DFT results

According to DFT (r2SCAN), Ti7O9N2 in C2/m has a shear modulus G of 104 GPa and a Young's modulus E of 265 GPa.

At the DFT (r2SCAN) level, hexagonal InN$_{3}$Y$_{4}$ in P6$_{3}$/mmc shows a shear modulus G of 80 GPa and a Young's modulus E of 195 GPa.

At the r²SCAN+rVV10 level, monoclinic Ga$_{3}$RbS$_{5}$ in P2$_{1}$/c shows a shear modulus G of 15 GPa and a Young's modulus E of 38 GPa.

According to DFT (r2SCAN), orthorhombic B$_{6}$V$_{5}$ in Cmmm has a shear modulus G of 249 GPa and a Young's modulus E of 582 GPa.

At the DFT (r2SCAN) level, Na3Be3GeAs2 in P-62m shows a shear modulus G of 27 GPa and a Young's modulus E of 68 GPa.

At the DFT (r2SCAN) level, rock-salt SeZn shows a shear modulus G of 41 GPa and a Young's modulus E of 105 GPa. When SeZn (F-43m) is measured, the shear modulus is 29.1 GPa and the Young's modulus is 69 GPa.

At the DFT (r2SCAN) level, orthorhombic AgO$_{4}$PtRh in Imma shows a shear modulus G of 39 GPa and a Young's modulus E of 108 GPa.

At the DFT-PBEsol level, cubic ScTc$_{2}$Zr in Fm-3m shows a shear modulus G of 50 GPa and a Young's modulus E of 136 GPa.

According to r²SCAN+U, trigonal CuKLa$_{2}$O$_{4}$ in P-3m1 has a shear modulus G of 30 GPa and a Young's modulus E of 80 GPa.

At the DFT (r2SCAN) level, tetragonal Bi$_{2}$Cl$_{2}$O$_{4}$Zr in I4/mmm shows a shear modulus G of 36 GPa and a Young's modulus E of 89 GPa.

At the DFT (r2SCAN) level, monoclinic Si$_{4}$Ti$_{3}$V in Pm shows a shear modulus G of 105 GPa and a Young's modulus E of 259 GPa.

At the r²SCAN+U level, Sr2CuNiO4 in Amm2 shows a shear modulus G of 43 GPa and a Young's modulus E of 112 GPa.

At the r²SCAN+rVV10 level, triclinic PF$_{3}$·2HF in P1 shows a shear modulus G of 5 GPa and a Young's modulus E of 13 GPa.

According to DFT (r2SCAN), triclinic As$_{3}$Ba$_{2}$GaGeMn$_{3}$ in P1 has a shear modulus G of 27 GPa and a Young's modulus E of 69 GPa.

At the r²SCAN+rVV10 level, trigonal Al$_{2}$Ge$_{2}$Sr in P-3m1 shows a shear modulus G of 45 GPa and a Young's modulus E of 110 GPa.

At the DFT (r2SCAN) level, tetragonal AcGe$_{2}$NiSi in I4mm shows a shear modulus G of 58 GPa and a Young's modulus E of 146 GPa.